We ran RPBE//rev-vdW-DF2 on the loss of one H atom from adsorbed CH$_{3}$OH to the Mo(110) surface, leaving CH$_{2}$OH* and H*, at a fluorine precoverage of 10.7 atoms per nm² (simulation cell of 1.12 nm² in the surface plane) (remark: the layer rearranges into a higher form than its reference, and a lower one may exist; the layer has a lower arrangement that the search missed; the barrier may be too high, as the path starts above the reactants' lowest state; counts from the reactant's rearranged layer; the top may be too high, as its layer is in a higher form than the reactant's) and found that its reverse activation energy relative to the separately adsorbed products is 1.56 eV.